Crystal, Symmetry, Method, Remark, Formation energy [eV per atom], expt.
Sc4Ir2Pt, #166, DFT (PBEsol), -, -0.97, -
CoSn, P63/mmc, r2SCAN meta-GGA, -, 0.17, CoSn (P6/mmm): formation enthalpy = -0.152 eV/atom (298 K)
CuScCl4, I-4, PET-OMAD-S (machine-learned potential), -, -1.49, -
ZnNb2B6, #191, DFT (PBEsol), -, -0.41, -
Fe2Ni3Cu, P4/mmm, DFT (PBEsol), -, -0.03, -
Fr2WOCl5, I4mm, DFT (PBEsol), -, -1.64, -
Al3Ge, #221, HSE06 hybrid DFT, doubtful: it includes the strain energy of another functional's geometry, 0.13, -
Cs2Sb2STe2Se, #1, HSE06 hybrid DFT, -, -0.68, -
Hg2Cu3S3Te2, #160, DFT-LDA, doubtful: it includes the strain energy of another functional's geometry, -0.12, -
WMoRu4Ir2, #38, DFT-LDA, doubtful: it includes the strain energy of another functional's geometry, -0.23, -
Y2Ga2AlSb5, #160, PET-MAD-S 1.6 (machine-learned potential), -, -0.38, -
Sr2MgBi2, #36, DFT (PBEsol), -, -0.81, -
CuAl2PSe2, I-4m2, optB86b-vdW, doubtful: it includes the strain energy of another functional's geometry, -0.63, -
CuHg2GaS4, I-4, PET-OMAD-S (machine-learned potential), -, -0.40, -
MnCo2Pb3, #65, r2SCAN meta-GGA, -, 0.20, -
KN3, #166, DFT-LDA, -, -0.50, KN3 (I4/mcm): formation enthalpy = -1.4 kJ/mol (298 K)